Calculated properties

According to HSE, the germanium–lithium complex (Ge(Al)–Li(Al)) in AlN (aluminum nitride) (charge 0, spin 1/2, about Cs symmetry, nucleus: Li with 4 N at 1.94 to 2.33 Å, part of the defect, 2.33 Å from the atom with the most spin) has an isotropic HFCC of ⁷Li of -6.94 MHz, a lithium-7 axial hyperfine parameter (A∥ − a_iso)/2 of 2.86 MHz, a CQ(⁷Li) of -0.40 MHz, a η of 0.17, a Voronoi spin population of the atom of 0.024 electrons and a local s-channel spin population (PAW-sphere projection) of -0.001 electrons.